With B3LYP-D4/C-PCM, we obtain for the third transition state in the aqueous cleavage of the Si-H bond of Si(OH)F2-H by OH⁻ (3 further explicit waters, etchant at 1 mol/L, associative path; at this point: 2 H transfers) a Si-H distance (bond to the leaving group) of 4.381 Å and a magnitude of the imaginary frequency of 1333 cm-1.
Calculations on a Ga atom (neighbours O at 1.83, 1.86, 1.87 and 2.16 Å; nearest metal Zn at 2.70 Å; 1.83 Å from the defect) at an O vacancy (charge +1; the missing O was bonded to 1 Ga and 2 Zn; nearest metals Zn at 1.8 Å, Ga at 1.8 Å, Zn at 2.3 Å, Zn at 2.6 Å and Zn at 3.2 Å) in amorphous InGaZnO$_{4}$ with DFT-r2SCAN (remark: not checked against measurements; a learned potential made the glass; it may ionize in a larger cell; this method's Ga and In couplings were 30 to 70% too small in two measured radicals; the isotropic part lacks core polarization; this form is never the stable one in HSE06) yield an isotropic ⁶⁹Ga hyperfine coupling of 742 MHz, a principal ⁶⁹Ga hyperfine value (smallest in size) of 708 MHz, a principal ⁶⁹Ga hyperfine value (middle in size) of 709 MHz and a principal ⁶⁹Ga hyperfine value (largest in size) of 810 MHz.
With r²SCAN + T-matrix and Boltzmann transport, we obtain for the $\mathrm{H_{i}}$ defect in m-ZrO$_{2}$ (charge +1, no free-carrier scattering, 1e20 defects/cm³, averaged over directions) (remark: this method missed its lab check on dopants that give free carriers; the defect's scattering is probably a little low; the host's anharmonic force constants fit less well than usual) a reduction of the lattice thermal conductivity at 300 K of 3.7 % and an added thermal resistivity at 300 K of 3.6 m K/kW.
Calculations on Cu(P(CH3)3)(acac) adsorbed on Cu(111) (acac: acetylacetonate) with r²SCAN+rVV10//rev-vdW-DF2 (remark: the same calculation in rev-vdW-DF2 missed its lab check) yield an adsorption energy (negative if bound) of -2.34 eV and a formation energy (against Cu(s), CH4(g), H2O(g), PH3(g) and H2(g)) of 5.56 eV.
Calculations on a C atom (bonded to H, 2 C and Mo, and to Mo of the surface; C-C 1.43 to 1.48 Å, C-Mo 2.24 Å, C-surface Mo 2.32 Å) of intact adsorbed Mo(C6H6)2 on uncovered (110) face of molybdenum (coverage 0.89 per nm²) with r²SCAN on r²SCAN+rVV10 geometries (remark: partly dissociated, with a bond stretched by over 18%; at best metastable, as a reacted form is lower) yield a Bader charge of C (ground state) of -0.34 e, a Bader charge of C (with the core hole, counting its charge) of -1.28 e and an adsorbate's gain of Bader electrons with the core hole (which overstates the charge transfer) of 0.86.
Calculations on the $\mathrm{Zn_{i}}$ defect in Y$_{3}$Al$_{5}$O$_{12}$ garnet with DFT-HSE06 (remark: a further charge may be stable; a lower state may be missing; this method missed its lab check) yield a highest stable charge of 2 e and a lowest stable charge of 0.00 e.
Calculations on the dissociative attachment of a free electron to FeF$_{2}$(CO)$_{3}$ (gas phase, products FeF(CO)$_{3}$⁻ and F) with r²SCAN-D4//ωB97X-D3(BJ) (remark: not checked against measurements) yield a thermochemical threshold energy at 0 K of 0.35 eV.
Calculations on the (111) facet of NiAl in Pm$\bar{3}$m (outer planes as cut: Ni/Al/Ni/Al at depths of 0.0/0.8/1.7/2.5 Å) with RPBE//rev-vdW-DF2 (remark: not checked against measurements) yield a surface energy (at mid-range chemical potentials) of 1.94 J/m2.